Simulation summary

gaseous [AlBr3]2, name: aluminium tribromide dimer by ωB97M-V//ωB97X-D3(BJ) -> ΔE_relax (cation, neutral geometry → cation geometry) -1.19 eV, anion energy at the rearranged equilibrium geometry minus that at the neutral geometry -1.53 eV
gaseous PH2Me, name: methylphosphine by ωB97M-V//ωB97X-D3(BJ) -> ΔE_relax (cation, neutral geometry → cation geometry) -0.68 eV
gaseous MoO(NH2), name: amidooxomolybdenum by ωB97M-V//ωB97X-D3(BJ) -> ΔE_relax (cation, neutral geometry → cation geometry) -0.13 eV, anion relaxation energy (E_relaxed − E_neutral geometry) -0.04 eV
gaseous BMe, name: methylboron by ωB97M-V//ωB97X-D3(BJ) -> ΔE_relax (cation, neutral geometry → cation geometry) -0.06 eV
gaseous AsHBr, name: bromohydridoarsenic by ωB97M-V//ωB97X-D3(BJ) -> ΔE_relax (cation, neutral geometry → cation geometry) -0.11 eV, anion relaxation energy (E_relaxed − E_neutral geometry) -0.12 eV
gaseous ZrS, name: zirconium monosulfide by ωB97M-V//ωB97X-D3(BJ) (remark: a ground state's spin is unsure; spin-contaminated; not a one-electron transition, so may not be a spectrum's first strong band) -> ΔE_relax (cation, neutral geometry → cation geometry) -0.01 eV
gaseous Ir(dmae)2, name: bis(2-dimethylaminoethoxo)iridium by ωB97M-V//ωB97X-D3(BJ) (remark: spin-contaminated) -> ΔE_relax (cation, neutral geometry → cation geometry) -0.47 eV
gaseous CoCp(C2H4)2, name: (cyclopentadienyl)bis(ethylene)cobalt by ωB97M-V//ωB97X-D3(BJ) -> ΔE_relax (cation, neutral geometry → cation geometry) -0.51 eV
gaseous MoCpF2, name: (cyclopentadienyl)difluoromolybdenum by ωB97M-V//ωB97X-D3(BJ) (remark: a ground state's spin is unsure) -> ΔE_relax (cation, neutral geometry → cation geometry) -0.65 eV, anion relaxation energy (E_relaxed − E_neutral geometry) -0.12 eV
gaseous RuH(CO)4, name: tetracarbonylhydridoruthenium by ωB97M-V//ωB97X-D3(BJ) -> ΔE_relax (cation, neutral geometry → cation geometry) -0.97 eV, anion relaxation energy (E_relaxed − E_neutral geometry) -0.55 eV
gaseous CHFCl, name: chlorofluoromethyl radical by ωB97M-V//ωB97X-D3(BJ) -> ΔE_relax (cation, neutral geometry → cation geometry) -0.87 eV, anion relaxation energy (E_relaxed − E_neutral geometry) -1.05 eV
gaseous Al(acac)2, name: bis(acetylacetonato)aluminium by ωB97M-V//ωB97X-D3(BJ) -> ΔE_relax (cation, neutral geometry → cation geometry) -0.42 eV